Simulation summary

an O vacancy in amorphous In-Ga-Zn oxide (In:Ga:Zn = 2:1:3), Fermi level at the conduction band minimum, against ½O2 / DD-PBE0 (remark: a learned potential made the glass; not checked against measurements) / root-mean-square deviation of the formation energy from its site average, charge +2 0.66 eV
Cl at an interstitial site in low-density amorphous InGaZnO$_4$, ρ = 4.75 g cm⁻³, E$_F$ at the CBM, referenced to ½Cl$_2$ / DD-PBE0 (remark: a learned potential made the glass; not checked against measurements) / root-mean-square deviation of the formation energy from its site average, charge -1 0.41 eV